{"compound": "Ga2 Ir1 Pt1 Y1", "space_group": "P4/nmm, no. 129", "system": "no spin", "method": "DFT-PBE", "E_f [eV per atom]": -0.81}
{"compound": "Ga1 Gd2 Lu1 O6", "space_group": "Cmc2_1, no. 36", "method": "DFT (r2SCAN)", "E_f [eV per atom]": -3.37}
{"compound": "Ge2 Li1 N3", "space_group": "Cmc2_1, no. 36", "method": "DFT (r2SCAN)", "E_f [eV per atom]": -0.45}
{"compound": "Co3 Ga1 Nb2", "space_group": "P6_3/mmc, no. 194", "method": "DFT (r2SCAN)", "E_f [eV per atom]": -0.22}
{"compound": "Cr1 O6 Sc1 Ti2", "space_group": "P1, no. 1", "method": "r2SCAN+U", "E_f [eV per atom]": -3.13}
{"compound": "In1 O6 Sr2 Ta1", "space_group": "P2_1/m, no. 11", "method": "DFT (r2SCAN)", "E_f [eV per atom]": -2.96}
{"compound": "Na2TiBr6", "space_group": "R3", "method": "r2SCAN+rVV10", "E_f [eV per atom]": -1.50}
{"compound": "GeSbAs2Te", "space_group": "P1", "method": "vdW-DF3-opt2", "E_f [eV per atom]": 0.00}